| crystal | space group | system | theory | remark | result |
|---|---|---|---|---|---|
| alpha-cristobalite SiO2 (101) surface carrying 4.9 × 10¹⁴ single silanols/cm² | - | band of the O-H stretch of OH bonded to Hf and Si (one mode per cell) at the reacting site after the step O-HfBr3* + H2O → O-HfBr2(OH)* + HBr (earlier: HfBr4 binds at O-H and loses Br as HBr), in-plane cell area of 1.6 nm² | GGA-PBEsol | such values missed their lab check in r2SCAN+rVV10; the product may have lower forms | ν̃_harm 3592 cm^-1 |
| hydroxylated (-111) surface of monoclinic HfO2 with 2.3 terminal OH/nm² and 2.3 bridging OH/nm² | - | band of the torsion of OH bonded to Hf (mixed with the motion of the slab's own bonds; one mode per cell) at the reacting site before the step O-H* + SiH3(NSi2H6) → O-SiH3* + disilazane, in-plane cell area of 1.3 nm² | rev-vdW-DF2 | such values missed their lab check in r2SCAN+rVV10; less sure, as it couples to atoms that were held | ν̃_harm 544 cm^-1 |
| β-Si3N4(0001) covered with NH2 (6.0 nm⁻²) and NH (6.0 nm⁻²) | - | band of the free N-H stretch of hydrogen-bonded NH2 bonded to Si (the lower in wavenumber of 2 such; one mode per cell) at the reacting site after the step N-HfCl(NH2)2* + NH3 → N-Hf(NH2)3* + HCl (earlier: HfCl4 binds at N-H and loses Cl as HCl, then NH3 replaces the grafted group's Cl with NH2, releasing HCl (twice)), in-plane cell area of 1.5 nm² | r2SCAN+rVV10 | such values missed their lab check in r2SCAN+rVV10; the product may have lower forms | ν̃_harm 3522 cm^-1; ν̃_harm with H replaced by ²H 2582 cm^-1 |
| otherwise Cl-terminated Si(001)-2×1 | - | band of the bend of SiH bonded to two Cl and Si (the lower in wavenumber of 2 such; one mode per cell) at the reacting site after the step SiHCl3(g) → SiHCl2* + Cl* (at the two atoms of one dimer (bare Si and bare Si)), in-plane cell area of 2.4 nm² | GGA-PBEsol | the product may have lower forms | ν̃_harm 708 cm^-1 |
| wurtzite GaN | P63mc | Sn on Ga's site next to interstitial F, charge 0, Cs symmetry, local vibrational mode: the 2nd highest of 6, mostly of atoms other than the defect's F | RPBE at r2SCAN's lattice | - | ν_harm 786 cm^-1 |
| zinc-blende AlAs | F-43m | O on As's site, charge +1, C3v symmetry, local vibrational mode: the 2nd highest of 5 | RPBE at r2SCAN's lattice | the structure may be metastable in r2SCAN; may lie within the host's longitudinal optical band | harmonic vibrational frequency (64-site supercell, single k-point) 405 cm^-1 |
| wurtzite aluminium nitride | No. 186 | (O_N–S_N) defect complex, charge 0, C1 symmetry, local vibrational mode: the only one, in a phonon gap | HSE06 at r2SCAN's lattice | its lab check passed, but had no case like this | ν_harm 604 cm^-1 |
| O/Ir(111) at θ = 1/4 ML, fcc hollow sites, (2×2) | - | band of the C-C stretch of CH bonded to two C and Ru (mixed with the bend of CH bonded to two C and Ru; the 2nd highest in wavenumber of 4 such; 5 modes per cell) at the reacting site after the step Ru(EtCp)2 → C14H17Ru* + H* (Ru(EtCp)2 dissociates at a C-H bond of an ethyl's CH3), in-plane cell area of 1.0 nm² | rev-vdW-DF2 | such values missed their lab check in r2SCAN+rVV10; the product may have lower forms | intensity-weighted average harmonic wavenumber 1366 cm^-1 |
| cubic yttrium sesquioxide | - | (Ca_Y–Si_Y) defect complex, charge +1, C1 symmetry, local vibrational mode: the 2nd highest of 4, mainly a stretch of O-Si | RPBE at r2SCAN's lattice | its lab check passed, but had no case like this | ν_harm 747 cm^-1 |
| clean Al(111) | - | band of the rock of CH3 bonded to Si (the higher in wavenumber of 2 such; one mode per cell) at the reacting site after the step SiMe3* → SiMe2* + Me* (earlier: SiMe3(NMe2) dissociates at its bond to NMe2), in-plane cell area of 1.1 nm² | GGA-PBEsol | such values missed their lab check in r2SCAN+rVV10; the product may have lower forms | ν̃_harm 812 cm^-1 |
| amorphous InGaZnO4 surface with 6.9 OH groups per nm² | - | band of the antisymmetric W-F stretch of F bonded to W (one mode per cell) at the reacting site before the step O-H* + O-WF5* → (O)2WF4* + HF (earlier: WF6 binds at O-H and loses F as HF), in-plane cell area of 1.2 nm² | GGA-PBEsol | such values missed their lab check in r2SCAN+rVV10; one small patch, and a learned potential made the glass | ν̃_harm 584 cm^-1 |
| 4H-SiC | P63mc | interstitial C next to interstitial O, 4H polytype, charge -2, C1 symmetry, local vibrational mode: the 2nd highest of 4 found about its light atoms | HSE06 at r2SCAN's lattice | - | ν_harm 1130 cm^-1 |
| 2H-tungsten(IV) sulfide | - | (C_S–C_S) defect complex, 2H polytype, at the measured lattice, charge -2, D3h symmetry, local vibrational mode: the highest of 5, shared by the defect's C and C, 2-fold degenerate | RPBE | - | ν_harm 711 cm^-1 |
| clean Ru(0001) | - | band of the antisymmetric Si-C stretch of CH3 bonded to Ru and Si (one mode per cell) at the reacting site after the step SiHMe3 → SiMe3* + H*, in-plane cell area of 1.0 nm² | rev-vdW-DF2 | such values missed their lab check in r2SCAN+rVV10; the product may have lower forms | ν̃_harm 601 cm^-1 |
| zinc-blende ZnS | - | P_S, charge +3, C1 symmetry, further mode above the host's phonon bands: the highest of 3 calculated, largest on an S with 4 Zn as neighbours | r²SCAN | the defect has a further local mode, which wasn't calculated; the cell may be too small | ν_harm 402 cm^-1 |
| clean Rh(111) | - | band of the wag of NH2 bonded to two Rh (2 modes per cell) at the reacting site after the step N2H4 → NH2* + NH2* (N2H4 dissociates at its N-N bond), in-plane cell area of 1.0 nm² | r2SCAN+rVV10 | such values missed their lab check in r2SCAN+rVV10; the product may have lower forms | intensity-weighted average harmonic wavenumber 723 cm^-1; ν̃_harm with H replaced by ²H 566 cm^-1 |